We ran DFT (r2SCAN) on orthorhombic ordered Hg0.25Zn0.75O (Pmn21, No. 31) and found that its bulk modulus is 134 GPa. When orthorhombic AgTe5 (Cmcm, No. 63) is calculated with phonons alone in PBEsol, at 300 K, the electron mean free path λ (300 K) is 4.2 nm. We ran r2SCANh on triclinic Mg3CdZn4Si6As12S2 (P1, No. 1) and found that its crystal density is 4.20 g cm⁻³. We ran r2SCAN+D4 on Y2ZrN2F2 (R-3m) and found that its formation energy per atom is -2.80 eV atom⁻¹. When Cu2BeSiS4 (Pmn21) is calculated with DFT (r2SCAN), the magnetic moment is 0.00 μ_B/atom. When tetragonal CuAl4 (P4/nmm, No. 129) is calculated with DFT (r2SCAN), the crystal density is 3.77 g cm⁻³, the decomposition energy ΔE_d (compound minus competing phases) is 39 meV/atom, the E_coh is 3.74 eV atom⁻¹ and the DOS(E_F) is 0.29 per eV per atom. When Si19As4 (P3m1) (wavelength: 850, thickness: 600, diameter: 5, bias: 1.2, gap: HSE06, bands: hse06) is calculated with a photodiode's simulation (drift-diffusion, with HSE06's gap and carriers and r2SCAN's spectrum), the photodiode 3 dB bandwidth is 72.26 GHz, the quantum efficiency η at λ = 850 nm is 50 %, the efficiency-bandwidth product is 35.80 GHz and the photocurrent density at saturation is 31105.4 A/cm². We ran DFT (r2SCAN) on the (10-11) face of hexagonal ordered ScSe0.5S0.5 (P63/mmc, No. 194) and found that its surface energy γ is 1.04 J/m². We ran r2SCAN+rVV10 on hexagonal Ti6Ru6GeAsP4 (P-62m, No. 189) and found that its mean atomic volume is 14.1 Å^3/atom. When GdAu3O6 (I41/a) is calculated with DFT (r2SCAN) (remark: the magnetic order is undecided), the site magnetic moment (max.) is 6.88 μ_B, the μ_0M is 0.59 T and the energy of the lowest non-ferromagnetic order relative to the ferromagnetic state is 0.0 meV per magnetic atom. When trigonal CaGeSBr (P-3m1, No. 164) is calculated with r2SCAN+rVV10, the bulk modulus is 28 GPa. We ran DFT (r2SCAN) on orthorhombic In3GeO6 (Cmc21, No. 36) and found that its G is 46 GPa and its elastic modulus (E) is 124 GPa. When Cs2PbSi (P-42c) (temperature: 300) is calculated with Boltzmann equation in r2SCAN, the r2SCAN direction-averaged lattice thermal conductivity κ_L at room temperature is 0.20 W/(m·K), the 300 K lattice thermal conductivity (LTC) in the lowest-κ direction from r2SCAN Boltzmann transport calculations is 0.20 W/(m·K), the anisotropy factor κ_lat(max)/κ_lat(min) at room temperature from the BTE with the r2SCAN meta-GGA is 1.09, the average phonon broadening relative to mode frequency at room temperature from the BTE with the r2SCAN functional is 5.43 % and the r2SCAN BTE coherent share of κ_lat at room temperature is 48.38 %. When hexagonal Hg3TaW2S6 (P-62m, No. 189) is calculated with r2SCAN+rVV10, the bulk modulus is 52 GPa. When Ag2Pd3Se4 (P21/c) (temperature: 300) is calculated with DFT (r2SCAN), the four-phonon scattering fraction for heat-carrying modes at room temperature from the Boltzmann transport equation with r2SCAN is 13.3 % and the mean free path above which phonons carry half of the heat at room temperature (Boltzmann transport, r²SCAN) is 29.5 nm. We ran DFT (r2SCAN) on Ba3Al2ThO8 (P21/c) and found that its crystal density is 5.85 g cm⁻³, its decomposition energy ΔE_d (compound minus competing phases) is 51 meV/atom and its E_coh is 6.31 eV atom⁻¹.